DFT results

With rev-vdW-DF2, we obtain for the band of the bend of GeH bonded to Ge and two Si (4 modes per cell) at the reacting site before the step H* + H* → H2(g) (at the two atoms of one dimer (Ge-H and Ge-H)) on otherwise unpassivated Si(001)-2×1 surface (2.4 nm² cell) a harmonic wavenumber (intensity-weighted mean) of 543 cm-1.